| formula | case | method | remark | E$_{seg}$ vs. substitutional solute in bulk W (E$_{seg}$ < 0: segregation favored) [eV] |
|---|---|---|---|---|
| Si at the Σ7 (321)[-111] symmetric tilt grain boundary in bcc W | substituting for W 0.7 Å from the boundary plane, one solute atom per 0.94 nm² | r²SCAN | this method missed its lab check | -0.38 |